DFT results

formula & system & theory & remark & result \\
\hline
the reaction Al(N(CH3)2)I* → Al(N(CH3)2)* + I* on Al/Cu-terminated θ-CuAl2(101) & - & r2SCAN+rVV10//rev-vdW-DF2 & this method puts whole depositions too far uphill & energy of reaction with all species adsorbed separately -0.13 eV \\
AlN(0001):F (3 F per 4 top Al) & ligand transfer F* + Hacac → acac* + HF, which hands acac to a top Al atom (originally bonded to 3 N and 3 F), 1.33 nm² cell & RPBE//r2SCAN+rVV10 & not checked against measurements; other bonds change too; the polar slab has an unscreened field; the product has a lower form & reaction energy from the separated reactants to the separated products -0.74 eV; desorption energy of the volatile product 1.10 eV \\
(101) face of α-cristobalite (SiO$_{2}$) bearing 4.9 single silanols (≡Si–OH) per square nanometre & reaction O-Hf(OiPr)3* → O-Hf(OH)(OiPr)2* + MeCH=CH2 (alkene elimination; following O-H* + Hf(OiPr)4 → O-Hf(OiPr)3* + iPrOH; the grafted Hf is bonded to one O and one OH of the surface), 1.63 nm² cell & RPBE//r2SCAN+rVV10 & not checked against measurements & reaction energy ΔE with the products at infinite separation 0.31 eV; ΔE (reaction, separated products, best site found) 0.28 eV; E$_{adsorbed}$ products − E$_{reactants}$, before desorption 0.38 eV; E$_{des}$ of the gas-phase product -0.07 eV \\
borophosphosilicate glass with three B and two P to 14 Si (modelled as Si28B6P4O75) & reaction B-O + HBr → B-Br + H-O of one molecule with one B-O bond, mean over 3 typical bonds & PBE0-D3(BJ) on r2SCAN+rVV10 geometries & the same calculation in r2SCAN+rVV10 missed its lab check on reaction energies; the glass is a bond-switching model; at some sites the attacked bond doesn't fully break & ΔE$_{r}$ with respect to the isolated gas molecule and the empty glass host (exothermic if < 0) 0.70 eV \\
Ge(001) 2×1 surface without co-adsorbates & reaction CH2* → CH* + H* (decomposition of an adsorbed fragment; the group's H moves to a surface Ge atom that is bonded to its site) bridging neighbouring atoms of two dimers in one row (Ge and Ge), 2.56 nm² cell & rev-vdW-DF2//r2SCAN+rVV10 & not checked against measurements; other bonds change too; the surface rearranged as it relaxed & reaction energy 0.72 eV \\
the reaction CHC(CF3)(O)O* → CHC(CF3)O* + O* on Ir(100) & - & optB88-vdW//rev-vdW-DF2 & not checked against measurements & energy of reaction with all species adsorbed separately -0.62 eV \\
reaction HCHO* → HCO* + H* on Ru(0001) precovered with 1.3 hfac per nm² & 1.59 nm² cell, hfac: hexafluoroacetylacetonate & RPBE//rev-vdW-DF2 & not checked against measurements & energy of reaction with all species adsorbed separately -0.35 eV \\
amorphous ZrO2 & reaction Zr-O + H2S → Zr-SH + H-O of one molecule with one Zr-O bond, at one 2.23 Å bond picked for a low transition state, with the attacked Zr bonded to 6 O, and the leaving O to 4 Zr at angles of 96°, 100° and 121° to the bond & rev-vdW-DF2 on r2SCAN+rVV10 geometries & the same calculation in r2SCAN+rVV10 missed its lab check on reaction energies; a learned potential made the glass; other bonds change too; the search is unsure in glasses with a metal; the attacked bond doesn't fully break & ΔE$_{r}$ with respect to the isolated gas molecule and the empty glass host (exothermic if < 0) 0.49 eV \\
reaction ZrI4* + Al* → ZrI3* + AlI* on Al-terminated D023-ZrAl3(110) & - & rev-vdW-DF2 & this method puts whole depositions too far uphill & energy of reaction with all species adsorbed separately 0.50 eV \\
MoOBr$_{4}$* → MoBr$_{4}$* + O* on the Mo/Si-terminated (110) surface of tetragonal MoSi$_{2}$ & - & rev-vdW-DF2 & this method puts whole depositions too far uphill & energy of reaction with all species adsorbed separately -0.69 eV \\
(110) MgF$_{2}$ surface & ligand transfer F* + SiCl2(CH3)2 → Cl* + SiFCl(CH3)2, which hands Cl to a top Mg atom (originally bonded to 5 F), 1.58 nm² cell & RPBE//r2SCAN+rVV10 & not checked against measurements; the ligand ends on another atom & reaction energy from the most strongly bound state found to the separated products 0.36 eV \\
organosilicate glass (SiCOH) with 25% of its bridges as Si-CH$_{2}$-Si (Si$_{32}$C$_{16}$O$_{48}$H$_{32}$ model) & reaction Si-O + CH3OH → Si-OCH3 + H-O of one molecule with one Si-O bond, at one 1.63 Å bond picked for a low transition state, with the attacked Si bonded to 4 O, and the leaving O to 2 Si at an angle of 134° to the bond & rev-vdW-DF2 on r2SCAN+rVV10 geometries & the same calculation in r2SCAN+rVV10 missed its lab check on reaction energies; the glass is a bond-switching model & ΔE$_{r}$ with respect to the isolated gas molecule and the empty glass host (exothermic if < 0) -0.13 eV \\
the reaction HCOOH* → HCO* + OH* on Mo(110) precovered with 1.1 PhMe per nm² & 1.75 nm² cell & optB88-vdW//rev-vdW-DF2 & not checked against measurements & energy of reaction with all species adsorbed separately -1.44 eV \\
the reaction CN* → C* + N* on Al-terminated Ni2Al3(10-11) & - & RPBE//rev-vdW-DF2 & not checked against measurements & energy of reaction with all species adsorbed separately -1.80 eV \\
reaction Si3H8* → SiH3SiHSiH3* + H* on Si-terminated IrSi(011) (axes b < a < c) precovered with 4.4 PF3 per nm² & 1.57 nm² cell & RPBE//rev-vdW-DF2 & not checked against measurements; an adsorbate has partly split & energy of reaction with all species adsorbed separately 0.77 eV \\
SiH$_{3}$Br_ad → SiH$_{2}$Br_ad + H_ad on the (010) facet of ScSi terminated by both Sc and Si (axis lengths c < a < b) & - & r2SCAN+rVV10//rev-vdW-DF2 & not checked against measurements; a bond is so stretched that an adsorbate may be little more than its pieces & energy of reaction with all species adsorbed separately -0.68 eV \\